At the HSE06 hybrid DFT level, Cu1 Zr4 (space group I4/mmm) shows a volume per atom of 20.9 Å3/atom. At the PET-OMat-S+D3(BJ) (machine-learned potential) level, As1 I1 S1 (space group P3m1) shows a volume per atom of 26.3 Å3/atom.